{"formula": "La(NH2)⁻ + NH2 dissociation channel of gas-phase La(NH2)2⁻", "xc": "ωB97M-V//ωB97X-D3(BJ)", "remark": "not checked against measurements", "dissociation energy at 0 K [eV]": 4.07}
{"formula": "gas-phase fragmentation of the FeCl(CO)⁻ anion to Cl⁻ and neutral Fe(CO)", "xc": "ωB97M-V//ωB97X-D3(BJ)", "remark": "not checked against measurements; spin-contaminated; a ground state's spin is unsure", "dissociation energy at 0 K [eV]": 2.81}
{"formula": "the gas-phase dissociation CHFI⁺ → CHI⁺ + F", "xc": "ωB97M-V//ωB97X-D3(BJ)", "remark": "not checked against measurements", "dissociation energy at 0 K [eV]": 5.41}
{"formula": "gas-phase fragmentation of the GaCl2I⁻ anion to I⁻ and neutral GaCl2", "xc": "ωB97M-V//ωB97X-D3(BJ)", "remark": "not checked against measurements", "dissociation energy at 0 K [eV]": 1.90}
{"formula": "gas-phase dissociation SbH2(NMe2)⁻ → SbH2 + NMe2⁻", "xc": "ωB97M-V//ωB97X-D3(BJ)", "remark": "not checked against measurements; the ion is at best metastable", "dissociation energy at 0 K [eV]": 1.32}
{"formula": "gas-phase dissociation PdF4⁺ (in loosely held pieces) → PdF3 + F⁺", "xc": "ωB97M-V//ωB97X-D3(BJ)", "remark": "not checked against measurements; a ground state's spin is unsure", "dissociation energy at 0 K [eV]": 5.78}
{"formula": "gas-phase dissociation Ti(NH2)(NMe2)⁺ → Ti(NMe2) + NH2⁺", "xc": "ωB97M-V//ωB97X-D3(BJ)", "remark": "not checked against measurements; a ground state's spin is unsure", "dissociation energy at 0 K [eV]": 9.17}
{"formula": "gas-phase fragmentation of the IrOF⁻ anion to F⁻ and neutral IrO", "xc": "ωB97M-V//ωB97X-D3(BJ)", "remark": "not checked against measurements; unsure, as CCSD(T) disagrees; a ground state's spin is unsure", "dissociation energy at 0 K [eV]": 4.28}
{"formula": "gas-phase dissociation GaMe2(dmp)⁺ → GaMe2⁺ + dmp", "case": "dmp: 3-dimethylaminopropyl", "xc": "ωB97M-V//ωB97X-D3(BJ)", "remark": "not checked against measurements", "dissociation energy at 0 K [eV]": 2.40}
{"formula": "the gas-phase dissociation SiF4(PMe3)⁻ (in loosely held pieces) → SiF3(PMe3)⁻ (as loosely held pieces) + F", "xc": "ωB97M-V//ωB97X-D3(BJ)", "remark": "not checked against measurements; the ion is at best metastable; a dipole-bound anion wouldn't show in this basis", "dissociation energy at 0 K [eV]": 4.03}
{"formula": "Br⁺ elimination from GeOBr2⁺ in vacuum to yield GeOBr", "xc": "ωB97M-V//ωB97X-D3(BJ)", "remark": "not checked against measurements", "dissociation energy at 0 K [eV]": 4.36}
{"formula": "F⁺ elimination from AlF3⁺ in vacuum to yield AlF2", "xc": "ωB97M-V//ωB97X-D3(BJ)", "remark": "not checked against measurements; unsure, as CCSD(T) disagrees", "dissociation energy at 0 K [eV]": 9.92}
{"formula": "gas-phase dissociation CF3CH2⁻ → CH2=CF2 + F⁻", "case": "parent molecule: 2,2,2-trifluoroethyl radical", "xc": "ωB97M-V//ωB97X-D3(BJ)", "remark": "not checked against measurements", "dissociation energy at 0 K [eV]": 0.78}
{"formula": "gas-phase dissociation nPrSH⁺ → CH2CH2SH + CH3⁺", "case": "parent molecule: 1-propanethiol", "xc": "ωB97M-V//ωB97X-D3(BJ)", "remark": "not checked against measurements", "dissociation energy at 0 K [eV]": 4.42}
{"formula": "gas-phase dissociation GeEtCl3⁻ → GeCl3 + C2H5⁻", "xc": "ωB97M-V//ωB97X-D3(BJ)", "remark": "not checked against measurements", "dissociation energy at 0 K [eV]": 4.74}
{"formula": "[Mo(PF3)]⁺ → [PF3]⁺ + Mo (gas phase)", "xc": "ωB97M-V//ωB97X-D3(BJ)", "remark": "not checked against measurements", "dissociation energy at 0 K [eV]": 5.40}
{"formula": "NH2⁺ formation by elimination of neutral GeH(NH2)2 from gas-phase GeH(NH2)3⁺", "xc": "ωB97M-V//ωB97X-D3(BJ)", "remark": "not checked against measurements", "dissociation energy at 0 K [eV]": 6.19}
{"formula": "gas-phase dissociation Zr(NEt2)⁻ → Zr⁻ + NEt2", "xc": "ωB97M-V//ωB97X-D3(BJ)", "remark": "not checked against measurements; an atom's spin-orbit lowering may be too small", "dissociation energy at 0 K [eV]": 3.52}
{"formula": "gas-phase dissociation n-C3F7⁺ → C2F4 + CF3⁺", "case": "parent molecule: heptafluoropropyl radical", "xc": "ωB97M-V//ωB97X-D3(BJ)", "remark": "not checked against measurements", "dissociation energy at 0 K [eV]": 1.67}
{"formula": "gas-phase dissociation ZrCpBr2⁺ → ZrCpBr + Br⁺", "xc": "ωB97M-V//ωB97X-D3(BJ)", "remark": "not checked against measurements", "dissociation energy at 0 K [eV]": 9.24}
{"formula": "the gas-phase dissociation Sc(SiMe3)Cl2⁻ → ScCl2⁻ + SiMe3", "xc": "ωB97M-V//ωB97X-D3(BJ)", "remark": "not checked against measurements", "dissociation energy at 0 K [eV]": 2.45}
{"formula": "unimolecular gas-phase decomposition of the rearranged RuH2(CO)2 monocation to RuH(CO)2⁺ + H", "xc": "ωB97M-V//ωB97X-D3(BJ)", "remark": "not checked against measurements", "dissociation energy at 0 K [eV]": 2.29}
{"formula": "gas-phase dissociation WO2(OMe)2⁺ → WO(OMe)2 + O⁺", "xc": "ωB97M-V//ωB97X-D3(BJ)", "remark": "not checked against measurements", "dissociation energy at 0 K [eV]": 10.50}
{"formula": "gas-phase dissociation GeH3(OtBu)⁻ → GeH2(OtBu) + H⁻", "xc": "ωB97M-V//ωB97X-D3(BJ)", "remark": "not checked against measurements; the ion is at best metastable", "dissociation energy at 0 K [eV]": 2.04}